First-principles data

interstitial Cl in amorphous In-Zn oxide (In:Zn = 1:2) (mean over sites, Fermi level at the conduction band minimum, against ½Cl2) was studied in r2SCAN (remark: a learned potential made the glass; not checked against measurements), where its formation energy (charge -1) equals -0.68 eV.

the gas-phase reaction ZnF2 + H2S → ZnF(SH) + HF was studied in transition-state theory on r²SCAN-D4//PBE0-D3(BJ) (remark: not checked against measurements; the reactants first form a complex; the barrier from the reactants' complex may be much higher), where its log10 of the rate per molecule in s⁻¹ under 100 Pa of the co-reactant (200 °C) equals 6.6, its log10 of the rate per molecule in s⁻¹ under 100 Pa of the co-reactant (300 °C) equals 6.1 and its log10 of the rate per molecule in s⁻¹ under 100 Pa of the co-reactant (400 °C) equals 5.8.

Within PBEsol, Be-Hf co-doped h-BN-like AlN (16.7% Be, 16.7% Hf of cation sites), constrained to be planar (no applied stress, one SQS realization with cell contents Al$_{32}$Be$_8$Hf$_8$N$_{48}$) (remark: not checked against measurements) is found to have an energy relative to the wurtzite phase of 131.5 meV per formula unit.

Ge-substituted GaN (P63mc, Ga-site dopant fraction 2.78%, dopant concentration 1.2×10²¹ cm⁻³) (without spin-orbit coupling, periodic arrangement of neutral dopant atoms, undoped bulk r2SCAN cell dimensions) was studied in r2SCAN (remark: the same calculation in HSE06 missed its lab check), where its theoretical change in the band gap on doping (between the host-like band edges) equals -0.069 eV.

Within B2GP-PLYP-D3(BJ)//ωB97X-D3(BJ), gaseous ReOCl⁻ (doublet, anion of: chlorooxorhenium) is found to have an electronic energy of the quartet relative to the doublet of 0.44 eV.

Within DD-r²SCAN, interstitial C in wurtzite AlN (P63mc) (in its lowest form at each charge) (remark: the spin is unsure; not checked against measurements) is found to have a transition level above valence band (+1/0) of 3.23 eV, a pressure coefficient of the transition level's height above the valence band (+1/0) of -1 meV/GPa and a pressure coefficient of the transition level's depth below the conduction band (+1/0) of 45 meV/GPa.

Within optB86b-vdW, a 5-layer stack of MoS2 in AbA BcB AbA BaB CbC stacking (sites lettered from the bottom, anions in capitals) (remark: not checked against measurements) is found to have a mean electrostatic potential at layer 2's atoms minus layer 1's (from the bottom) of -48.6 mV, a mean electrostatic potential at layer 3's atoms minus layer 2's (from the bottom) of 56.3 mV, a mean electrostatic potential at layer 4's atoms minus layer 3's (from the bottom) of 1.2 mV and a mean electrostatic potential at layer 5's atoms minus layer 4's (from the bottom) of 50.3 mV.

Within HSE06, single missing O atom in a stack of monoclinic ZrO$_2$(010) between two TiN(001) electrodes with 5.5 further O atoms per nm² (interface #2, 4.6 Å from the electrode's outermost atomic layer, in the monoclinic phase of ZrO$_2$, CN = 4 (Zr), 9.2×10¹³/cm²) (remark: one site in one model; only metastable here; not checked against measurements) is found to have a formation energy at the electrode's Fermi level (against O2 molecules) of 5.82 eV, a scavenging energy to move this site's O into the electrode (negative if favourable) (on an inner site of the electrode's N, which is pushed towards the interface or into it) of 4.90 eV, a scavenging energy to move this site's O into the electrode (negative if favourable) (in a vacancy of N that the electrode already has) of 1.36 eV and an energy to move this site's O to the nearer interface (negative if favourable) of 4.21 eV.

TiO$_2$ in the rutile structure with Ti partially replaced by Ga and Ta (3 and 3, respectively, in 8 formula units) (one special quasirandom structure, stress-free, Imm2 symmetry, parent rutile axes with a ≤ b) was studied in PBEsol (remark: the same calculation in PBEsol on the r2SCAN+rVV10 structure missed its lab check; its symmetry isn't settled), where its optical permittivity along a equals 5.47, its optical permittivity along b equals 5.47 and its optical permittivity along c equals 5.93.

C$_2$H$_2$ on the TiN(111) surface passivated by a complete layer of NH where the next N layer would be (not dissociated, surface concentration 1.08E14 cm-2) was studied in r²SCAN+rVV10 (remark: an idealized termination; some Bader basins are ill defined), where its net Bader charge on the adsorbate equals 0.74 e.

The reaction Ru(tmm)(CO)3 → Ru(tmm)(CO)2* + CO (Ru(tmm)(CO)3 = tricarbonyl(trimethylenemethane)ruthenium) on amorphous Ta$_2$O$_5$ surface with an OH density of 4.7 nm⁻² (1.27 nm² supercell) was studied in optB88-vdW//r²SCAN+rVV10 (remark: not checked against measurements; one patch of a glass that a learned potential made; the slab has a lower form), where its reaction energy (from the separated reactants to the adsorbed products) equals 0.03 eV, its reaction energy (from the separated reactants to the separated products) equals 0.33 eV and its desorption energy of the gaseous product equals 0.31 eV.

Hf on In's site next to interstitial O in InGaZnO4 (P2/m) (Ga and Zn ordered in rows, charge 0, spin 1/2, on the In site with 6 O at a mean 2.19 Å, about Cs symmetry, nucleus: Hf with 7 O at 2.08 to 2.19 Å, part of the defect, 2.08 Å from the atom with the most spin) was studied in PBEsol on HSE06 geometries (remark: this charge is never the stable one), where its net spin on the atom (in its Voronoi cell) equals -0.014 electrons.